| Compound | Space group | Method | Remark | Result |
|---|---|---|---|---|
| TiPtAuZn | I-4m2, #119 | DFT (r2SCAN) | doubtful | Drude plasma energy (in the basal plane) 4.994 eV |
| ZrNiSi4 | R-3m | DFT-PBEsol | doubtful | Drude plasma energy (in the basal plane) 2.561 eV; Drude plasma energy (along c) 4.069 eV; resistivity times mean free path, ρλ (along c) 16.94 10⁻¹⁶ Ω m² |
| TiNiSi4 | R-3m | DFT-PBEsol | doubtful | Drude plasma energy (in the basal plane) 2.824 eV; Drude plasma energy (along c) 3.753 eV; resistivity times mean free path, ρλ (along c) 16.43 10⁻¹⁶ Ω m² |
| Ta3In | P4/mmm, #123 | DFT-PBEsol | doubtful | Drude plasma energy (in the basal plane) 4.089 eV |